1. InGaZnO₄ in the amorphous state, O atom (bonded to 2 In and 1 Ga; 3.86 Å from the defect) at interstitial H (charge +1; as a hydroxyl; nearest metals In at 2.3 Å, Ga at 2.4 Å, In at 2.5 Å, Ga at 2.6 Å and Ga at 2.9 Å): LAK on r²SCAN geometries (remark: such values missed their lab check; a learned potential made the glass) ¹⁷O QCC (C_Q) 4.63 MHz